ωB97M(2)//PBE0-D3(BJ) run on gas-phase reaction Al(CH3CH(CH2)CH3)2(N(CH3)2) → Al(CH3CH(CH2)CH2)(CH3CH(CH2)CH3) + HN(CH3)2 (remark: not checked against measurements) finished: Δ_rH(298 K) = 191.1 kJ mol⁻¹
r²SCAN run on monoclinic ZrO2 in P21/c, N on O's site, in its lowest form at each charge (remark: not checked against measurements) finished: relaxation volume in charge state +2 with the Fermi level at the valence band maximum = 3.3 Å^3, ΔV_rel (q = +2, E_F = E_C) = 3.5 Å^3
DD-RSH-CAM run on tetragonal PbTiO3 in P4mm, Ti-site Cr (remark: less sure for a partly filled d or f shell; this method missed its lab check) finished: (0/-1) defect level above the top of the valence band = 0.60 eV, (0/-1) defect level below the bottom of the conduction band = 3.28 eV
HSE06 on r2SCAN geometries run on a-In–Ga–Zn–O with cation ratio In:Ga:Zn = 1:2:1, O atom (bonded to 3 Ga; 3.63 Å from the defect) at an O vacancy holding two H (charge 0; as two H on metals; the missing O was bonded to 1 Ga and 3 Zn; nearest metals Zn at 1.7 Å, Zn at 1.9 Å, Zn at 1.9 Å, Ga at 2.4 Å and In at 3.5 Å) (remark: such values missed their lab check; a learned potential made the glass; includes a lasting rearrangement of the glass) finished: oxygen-17 quadrupolar coupling C_Q = 5.73 MHz
r2SCAN-D4//ωB97X-D3(BJ) run on reactant complex of the gas-phase ligand exchange Mo(CH2CHCH2)Cp(CO)2 + AlH3 → MoH(CH2CHCH2)(CO)2 + AlH2Cp, singlet spin state (remark: not checked against measurements) finished: enthalpy relative to the separated reactants at 298 K = -67.3 kJ mol⁻¹
ωB97X-D3(BJ) run on gaseous Sn(OtBu)⁻, triplet, anion of: (tert-butoxo)tin finished: zero-point energy = 3.387 eV
rev-vdW-DF2//r2SCAN+rVV10 run on AlCl3 adsorbed on β-Si3N4(0001) with 6.0 OH and 6.0 NH per nm², coverage 0.67 per nm², intact (remark: not checked against measurements; the surface is metastable, as it has a lower form; a bond of the surface opens) finished: adsorption energy using one-half the total energy of free Al2Cl6 as the zero = -1.35 eV
a collision-limit estimate on ωB97M(2)//PBE0-D3(BJ) run on gas-phase reaction WCl5(OH) → WCl5 + OH (remark: not checked against measurements; spin-orbit coupling is treated only roughly) finished: log10 of the upper limit to the high-pressure-limit rate constant (s⁻¹) at 200 °C = -13.4, log10 of the upper limit to the high-pressure-limit rate constant (s⁻¹) at 300 °C = -8.0, log10 of the upper limit to the high-pressure-limit rate constant (s⁻¹) at 400 °C = -4.3
HSE06 ΔSCF on r2SCAN geometries run on monoclinic HfO2, interstitial Cu, charge -1, atom: Hf with 7 O at 2.09 to 2.31 Å and 1 Cu at 2.54 Å, 2.5 Å from the defect (remark: such values missed their lab check, which had only other elements; the frozen core may make Hf's shifts 10 to 20% too large) finished: Hf 4f binding energy shift with respect to the pristine bulk = -1.38 eV
harmonic transition-state theory on optB88-vdW//rev-vdW-DF2 run on decomposition SiHF* → SiF* + H* over MnP-structured RhSi (011), Si termination, axes b < a < c (remark: the same calculation in rev-vdW-DF2 missed its lab check on barriers) finished: lg(k_fwd/s⁻¹) at 200 °C = 8.1, lg(k_fwd/s⁻¹) at 300 °C = 8.8, lg(k_fwd/s⁻¹) at 400 °C = 9.4, lg(k_rev/s⁻¹) at 300 °C, site-normalised, unit coverages = 9.4
HSE06-D3(BJ)//r2SCAN+rVV10 run on methylated amorphous SiO2 (a model of SiOCH), with 2.8 Si-CH3 and 1.4 OH per nm², reaction O-H* + TaCl5 → O-TaCl4* + HCl, 1.45 nm² cell (remark: not checked against measurements; one patch of a glass that a learned potential made; the slab may have a lower form) finished: ΔE_r for forming the adsorbed products from the non-interacting reactants = -0.72 eV, reaction energy from the separated reactants to the separated products = -0.54 eV, ΔE_des (gaseous product) = 0.18 eV
HSE06//r2SCAN+rVV10 run on isolated H atom on a single MoS2 layer (remark: the same calculation in r2SCAN+rVV10 missed its lab check on barriers) finished: minimum activation energy for surface diffusion by hopping = 0.533 eV
HSE06 at r2SCAN's lattice run on diamond cubic Si in Fd-3m, C on Si's site next to interstitial N, charge 0, C1 symmetry, local vibrational mode: the highest of 5 finished: vibrational wavenumber in the harmonic approximation using a cell with 64 sites and a single k point = 872 cm⁻¹
r2SCAN+rVV10 + transition-state theory with a kT/h prefactor run on O vacancy near the interface of orthorhombic Hf0.5Zr0.5O2(100) on amorphous SiO2, 0.3 Å into the orthorhombic Hf0.5Zr0.5O2 from interface 1, total charge 0, reaction: the O vacancy + H2 → 2 H on its cations (remark: one path at one site in one model; the bonds that change differ from those named; not checked against measurements) finished: log10 k_r (s⁻¹, ZPE-corrected, T = 125 °C) = -7.3, log10 k_r (s⁻¹, ZPE-corrected, T = 400 °C) = 1.2
LC-ωPBE-D3(BJ)/SMD//B3LYP-D4 with no outer waters and a literature proton hydration energy run on aqueous half-reaction [MoOF3(HF)(H2O)] + e⁻ ⇌ [MoF4(OH)(H2O)]⁻ (remark: the same calculation in ωB97M-V/SMD missed its lab check; the method's mean absolute error on like measurements is 0.44 V) finished: E⁰ vs. standard hydrogen electrode = 0.37 V
B3LYP-D4/C-PCM run on first transition state for hydrolysis of the Ga-P bond of the GaP cluster model Ga(OH)2(H2O)-PH2 in aqueous solution, 2 further explicit waters, in pure water, hydrolysis; at this point: H transfer finished: Ga–P(leaving group) distance = 2.375 Å, imaginary frequency magnitude = 1180 cm⁻¹